formula	space group	method	E_form [eV atom⁻¹]
BaAgZnGa2	I-4m2	rMS-RPBEl	-0.33
Ba3CaS4	Cmmm	DFT-LDA	-2.22
Pt4Sn	I4/m	DFT-LDA	-0.24
BaSrCa2S8	P2	HSE06 hybrid DFT	-1.47
CdZn3STe3	R3m	r2SCAN meta-GGA	-0.61
Ru2Ge	Fm-3m	PET-MAD-S 1.6 (machine-learned potential)	0.33
InGa2BN4	R3m	DFT (PBEsol)	-0.24
Ga4AsSb3	I-42m	r2SCAN meta-GGA	-0.29